First-principles data

crystal, system, functional, remark, site-averaged magnitude of C_Q for ¹⁷O (27 sites) [MHz], min abs(C_Q) of ¹⁷O over 27 sites [MHz], maximum absolute nuclear quadrupole coupling constant C_Q of oxygen-17 among 27 sites [MHz], standard deviation (1σ) of the magnitude of the ¹⁷O quadrupolar coupling constant C_Q over 27 sites [MHz], mean magnitude of the ¹⁷O quadrupolar coupling constant C_Q over the 3 sites coordinated by 2 Ga and 2 Zn [MHz], "size of the quadrupole coupling C_Q of ¹⁷O (mean over the 6 sites where it's bonded to 1 In, 1 Ga and 1 Zn) [MHz]"
a-InGaZnO₄ cooled at a rate of 3 × 10¹² K/s, O atom (of those within 4 Å) whose 1s level changes most at an O vacancy (charge 0), r2SCAN, such values missed their lab check; a learned potential made the glass; some sites may ionize in a larger cell; some sites include a lasting rearrangement of the glass, 3.82, 1.46, 5.67, 1.18, 2.50, 4.39